Simulation summary

rhombohedral Co3RhSi4 (space group R3)
functional: PBE
a: 6.370 Å
lattice constant c: 7.863 Å

(100)-oriented tetragonal InN4Sc2Y surface (space group I-4m2), 11.6 Å thick film
functional: PBE
computed E_gap: 1.0 eV

rhombohedral CdMg3O8Zn4 (space group R-3m)
functional: mBJ
remark: doubtful
hole effective mass mh* harmonically averaged over directions: 0.832 mₑ

HfZrO4 (space group Pc), (010) surface, 10.1 Å film
functional: HSE06@PBE
computed E_gap: 5.3 eV